First-principles data

| compound | symmetry | system | theory | remark | result | measured |
|---|---|---|---|---|---|---|
| the second transition state in the aqueous cleavage of the Si-Ge bond of Si(GeH3)(OH)2-GeH3 (a cluster model of SiGe) by acid hydrolysis with H3O⁺ | - | 3 further explicit waters, etchant at 1 mol/L, direct path with no adduct; at this point: 2 H transfers | B3LYP-D4/C-PCM | - | length of the Si–Ge bond to the leaving group 4.146 Å; imag. freq. (abs. value) 916 cm^-1 | - |
| Ge(100)-2×1 saturated with one SH and one H per dimer (SH groups aligned on one side of the row) | - | band of the bend of GeH bonded to three Ge (8 modes per cell), 1.3 nm² cell | r2SCAN+rVV10 | - | harmonic vibrational frequency (intensity-weighted average) 548 cm^-1; harmonic band position after H → D exchange 392 cm^-1 | - |
| polar orthorhombic (Pca21) ZrO2 with Lu on 3.12% of the cation sites and Nb on 3.12% of the cation sites | - | stress-free, one quasi-random Zr30LuNbO64 cell, single domain, axis 1 the long one and 3 along the polarization as counted from fluorite | r2SCAN+rVV10 | not checked against measurements | elastic tensor component C11 368 GPa; elastic tensor component C22 384 GPa; elastic tensor component C33 370 GPa; elastic tensor component C23 125 GPa; elastic tensor component C13 107 GPa; elastic tensor component C12 143 GPa | - |
| amorphous multicomponent oxide with In, Ga and Zn cations in a mole ratio of 1:2:1 | - | O atom (bonded to 2 Ga and 1 Zn; 3.29 Å from the defect) at interstitial H (charge +1; as a hydroxyl; nearest metals Ga at 2.4 Å, Ga at 2.4 Å, Zn at 2.4 Å, Ga at 2.7 Å and Zn at 2.9 Å) | r2SCAN meta-GGA | such values missed their lab check; a learned potential made the glass | ¹⁷O quadrupole coupling C_Q (eQV_zz/h) -5.34 MHz; η (EFG) 0.70 | - |
| Ru(CH3NC(CH3)NCH2)(Me-amd)(CO)2 adsorbed on Al-terminated RuAl(100) | - | Me-amd: N,N'-dimethylacetamidinate | r2SCAN+rVV10//rev-vdW-DF2 | the same calculation in rev-vdW-DF2 missed its lab check; some starts fell apart, so it may be short-lived | ΔE_form, energy zero set by solid Ru and CH₄, NH₃, H₂O and H₂ gases 11.05 eV | - |
| isolated neutral Al–Mn diatomic system | - | lowest electronic state found, relative to the separate atoms | scalar-relativistic r2SCAN | not checked against measurements | interatomic potential at 0.45 Å 908.5 eV; interatomic potential at 0.5 Å 670.2 eV; interatomic potential at 0.6 Å 392.2 eV; interatomic potential at 0.7 Å 247.2 eV; interatomic potential at 0.8 Å 158.4 eV; interatomic potential at 0.9 Å 98.60 eV | - |
| In₂O₃ in the amorphous phase | - | O atom (bonded to 3 In; 2.22 Å from the defect) at interstitial H (charge +1; as a hydroxyl; nearest metals In at 2.6 Å, In at 2.8 Å, In at 2.9 Å, In at 3.2 Å and In at 3.3 Å) | r2SCAN meta-GGA | not checked against measurements; a learned potential made the glass; without the cell's charged background, about 0.2 eV higher per unit of positive charge; with the core hole its sign may differ | initial-state contribution to the O 1s binding energy shift from the average over O atoms in the defect-free film -0.01 eV; O 1s binding energy shift in the initial-state approximation, relative to the same atom without the defect 0.14 eV | - |
| reaction Mo((CH3)3CN)2Cl2(g) + 1/2 CH3OH(g) → Mo(s) + 2 CH3C(CH3)NH(g) + C2H4(g) + 1/2 CO(g) + 2 HCl(g) | - | - | optB88-vdW//rev-vdW-DF2 | this method missed its lab check, putting depositions too far uphill | reaction energy from total electronic energies 4.25 eV; reaction free energy at 200 °C with each gas at 1 bar 0.88 eV; reaction free energy at 300 °C with each gas at 1 bar 0.26 eV; reaction free energy at 400 °C with each gas at 1 bar -0.35 eV | - |
| 5-layer WSe₂ with AbA BaB AbA BaB AbA stacking | - | sites lettered from the bottom, anions in capitals | DFT-LDA | not checked against measurements | ⟨φ⟩_2 − ⟨φ⟩_1 (layer averages of the electrostatic potential at the atoms, numbered from the lowest layer) 13.1 mV; ⟨φ⟩_3 − ⟨φ⟩_2 (layer averages of the electrostatic potential at the atoms, numbered from the lowest layer) -0.1 mV; ⟨φ⟩_4 − ⟨φ⟩_3 (layer averages of the electrostatic potential at the atoms, numbered from the lowest layer) 0.1 mV; ⟨φ⟩_5 − ⟨φ⟩_4 (layer averages of the electrostatic potential at the atoms, numbered from the lowest layer) -13.1 mV | - |
| Al₃Si₂Y₂ | C2/m | r2SCAN structure, axes b < c < a | HSE06 hybrid DFT | - | ρλ product (constant mean free path, from the direction-averaged conductivity) 19.9 ×10⁻¹⁶ Ω m² | - |
| amorphous MoO₃ with 4.1 × 10¹⁴ OH/cm² (model of Mo native oxide) | - | reaction O-H* + Ru(dmbd)(CO)3 → O-Ru(CO)3(dmbd·H)* (Ru(dmbd)(CO)3 = tricarbonyl(2,3-dimethylbutadiene)ruthenium), 1.46 nm² cell, gas at 10 Pa | transition-state theory on optB88-vdW//r2SCAN+rVV10 | r2SCAN+rVV10 missed its lab check on sticking probabilities; a lower path may exist; a structure isn't fully relaxed; one patch of a glass that a learned potential made; the path was followed in a higher electronic state | log10 of the back-reaction rate constant in s⁻¹ at 250 °C 5.5 | - |
| AlOCl⁺ formation from gas-phase AlOCl₂ (e⁻ + AlOCl₂ → AlOCl⁺ + Cl + 2e⁻) | - | - | ωB97M-V//ωB97X-D3(BJ) | not checked against measurements | thermochemical threshold at 0 K 13.16 eV | - |
| Al | Fm-3m | (112) surface, unreconstructed, vicinal to (111) | RPBE on rescaled PBEsol geometries | not checked against measurements | vacuum work function 4.09 eV | Al (Fm-3m): work function 4.08 eV (approximate, electrode metal) |
| monoclinic hafnium(IV) oxide | - | Ba(Hf) defect, net spin 0 μB at charge 0 and 1 μB at charge -1 | HSE06 hybrid DFT | one charge is never the lowest (negative U) | configuration coordinate displacement ΔQ for the 0/-1 transition 4.88 amu^½ Å; largest shift in atomic position between the relaxed 0 and -1 charge states 0.48 Å | - |
| gas-phase EI fragmentation pathway SiF₂ClI + e⁻ → SiF₂I + Cl⁺ + 2e⁻ | - | - | CCSD(T)//ωB97X-D3(BJ) | not checked against measurements | thermochemical threshold at 0 K 17.69 eV | - |
| alpha-quartz SiO2 | P3221 | Ir on Si's site, net spin 0 μB at charge +1 and 1 μB at charge 0, in a metastable form at charge 0 | HISS + one-dimensional multiphonon theory with HSE06 coupling | such values missed their lab check badly, and real capture can be far faster | direct MPE hole capture cross section at 300 K (initial charge 0) 3.6e-20 cm² | - |
| CH3CH(O)CHN(CH2)CH2 adsorbed on Si-terminated NiSi2(111) | - | - | rev-vdW-DF2 | - | net QTAIM charge on the adsorbate -2.05 e; adsorption-induced work function change at a coverage of one adsorbate per 1.15 nm² -0.68 eV; highest adsorbate normal-mode frequency (harmonic approximation) 3035 cm^-1 | - |
| amorphous InGaZnO₄ generated with a cooling rate of 3 K/ps | - | Zn atom (bonded to 4 O at 1.93 to 2.13 Å) (the higher in coupling of 2 such), defect-free, quenched sample 2 | r2SCAN meta-GGA | such values missed their lab check; a learned potential made the glass | zinc-67 quadrupolar coupling C_Q 24.1 MHz; η (EFG) 0.69 | - |
| Cl_O in amorphous In-Ga-Zn-O (In:Ga:Zn = 5:1:6) | - | at an O site originally bonded to Ga at 1.82 Å, In at 2.13 Å, In at 2.19 Å | HSE06 (relaxed in HSE06) | a learned potential made the glass; not checked against measurements; one site in one model | (1+/1-) level's depth below the conduction band minimum -1.47 eV | - |
| silicon-rich amorphous SiN:H network in which H makes up 13% of the atoms (Si₅₂N₅₆H₁₆ cell) | - | reaction Si-H + HF → Si-F + H2 of one molecule with one Si-H bond, at one 1.47 Å bond picked for a low transition state, with the attacked Si bonded to 1 H and 3 N, and the leaving H to 1 Si | r2SCAN+rVV10 | the glass is a bond-switching model; the highest of 2 saddles; the H passes by way of another atom | calculated gamma-point energy gap of the simulation cell at the TS geometry 2.69 eV | - |
| clean (0001) facet of Ru | - | reaction Ta(NMe2)5 → Ta(NMe2)4* + NMe2* (Ta(NMe2)5 = pentakis(dimethylamido)tantalum), 1.01 nm² cell, gas at 10 Pa | transition-state theory on rev-vdW-DF2//r2SCAN+rVV10 | this method missed its lab check on sticking probabilities; crowded by its periodic images | log10 of the net rate per site in s⁻¹ at 150 °C, ignoring competing reactions 4.1; log10 of the net rate per site in s⁻¹ at 250 °C, ignoring competing reactions 4.1; log10 of the net rate per site in s⁻¹ at 350 °C, ignoring competing reactions 2.6; log10 of the net rate per site in s⁻¹ at 450 °C, ignoring competing reactions -0.3 | - |
| OH adsorbed on 4H-SiC(0001), with one OH on each top Si atom | - | coverage 1.02 per nm², reacted: OH2 (with H from the surface, unbound) | r2SCAN+rVV10 | not checked against measurements; an idealized termination; other products may be lower | energy of reactive adsorption from the gas phase, negative for exothermic adsorption -0.65 eV | - |
| amorphous In-Ga-Zn oxide (In:Ga:Zn = 4:1:1) | - | O atom (neighbours Zn at 1.92 Å (which has 5 O), In at 2.00 Å (5 O), In at 2.06 Å (6 O)), defect-free, quenched sample 2, 1 eV broadening, energy scale calibrated to ZnO's measured peak | r2SCAN with half a core hole | not checked against measurements; a learned potential made the glass | O K-edge absorption intensity at the top of peak 1 of 2 (as a cross section) 1.08 Mb; σ_abs at O K-edge peak 2 of 2 0.62 Mb | - |
| fluorinated w-ZnO(0001) slab (bridging F: 5.6 nm⁻²) with 0.9 HF nm⁻² adsorbed | - | 1.08 nm² cell | r2SCAN+rVV10 | a rebuilt layer, which a real surface needn't reach; the polar slab has an unscreened field | q_H from Bader charge analysis, averaged over added H with 1 O in the first coordination shell 0.59 e; average H–O bond length of added H bonded to 1 O 0.962 Å | - |
| Cd₂Rb₅Tl₁₁ | Amm2 | r2SCAN structure, axes a < c < b | r2SCAN + Boltzmann transport with a constant mean free path | this method missed its lab check; may not be converged; so anisotropic that a polycrystal's value can lie far from the mean; numerically unsure, as it hardly conducts in one direction | Hall carrier concentration n_H at 295 K (from the magnitude of the mean R_H) 0.0712 ×10²² cm⁻³ | - |
| clean NiSi(010) (Pnma setting, b the shortest axis) | - | surface Ni atom (bonded to H and 5 Si, and to Si of the adsorbate; 0.2 Å above the adsorbate-free surface's top heavy atom) beside intact adsorbed trisilylamine, coverage 0.89 per nm² | PBEsol ΔSCF on r2SCAN+rVV10 geometries | its lab check passed, but had no case like this; the thin slab distorts; the surface is metastable, as it has a lower form; partly dissociated, with a bond stretched by over 18%; at best metastable, as a reacted form is lower | E_B(Ni 2p3/2) − E_B(substrate Ni 2p3/2) -0.51 eV | - |
| yttrium-doped wurtzite Al₀.₇₅Sc₀.₂₅N (4.17% of cation sites) | - | stress-free, one quasi-random Al34Sc12Y2N48 cell, uniform polarization reversal through the layered hexagonal structure | HSE06 on r2SCAN+rVV10 geometries | not checked against measurements | transition-state energy for polarization switching, relative to the initial polar state 126.9 meV per formula unit | - |
| (101̄0) face of AlN with one F adsorbed on each topmost Al site and one H on each topmost N site | - | etch step *AlF + HF(g) → *AlF-F + H (on 1 N) (HF splitting its H-F bond), 0.93 nm² cell | HSE06-D3(BJ)//r2SCAN+rVV10 | not checked against measurements; a higher saddle may lie on the way; the saddle covers only a later part of the step | activation energy from the adsorbed state 1.74 eV; ΔE‡ measured from the separated reactants 1.26 eV | - |
| Rh (elemental rhodium) | Fm3̄m | Rh-site Ti at the energy barrier top for 1/6[112̄] shear on (111) | RPBE on r2SCAN geometries | not checked against measurements | segregation energy at the site closest to the fault plane (negative = bound) 0.012 eV; minimum segregation energy among sites near the fault, negative if attractive -0.119 eV | - |
| L12 zirconium trialuminide | Pm3̄m | - | PBEsol + Boltzmann transport | the same calculation in r2SCAN missed its lab check | EMFP at 295 K (ρλ product / phonon-limited resistivity) 10.4 nm; current-weighted electron MFP at 295 K 11.0 nm | - |
| removal of one hydrogen atom from an isolated MnH(CO)₄ molecule to leave Mn(CO)₄ | - | - | ωB97M-V//ωB97X-D3(BJ) | not checked against measurements; a ground state's spin is unsure | bond strength (BDE, 0 K) 2.89 eV | - |
| amorphous In-Ga oxide (In:Ga = 1:5) | - | Ga atom (bonded to 4 O at 1.82 to 1.88 Å) (the highest in coupling of 3 such), defect-free, quenched sample 1 | LAK on r2SCAN geometries | such values missed their lab check; a learned potential made the glass | C_Q (e²qQ/h) of ⁷¹Ga -9.1 MHz | - |